DFT results

Formula & Symmetry & Theory & Electron density of states mass [m_e] & Effective density of conduction states at 300 K [per cm³] & Distance to the next conduction band [eV] & Hole mass [m_e] & Hole density of states mass [m_e] & Effective density of valence states at 300 K [per cm³] \\
\hline
Na$_{2}$PmTe$_{4}$Y & #10 & r2SCAN+rVV10 & 1.1 & 2.8e+19 & 0.01 & 0.56 & 1.0 & 2.5e+19 \\
LiYF4 & I41/a & DFT (r2SCAN) & 16 & 1.6e+21 & 0.00 & 11 & 21 & 2.4e+21 \\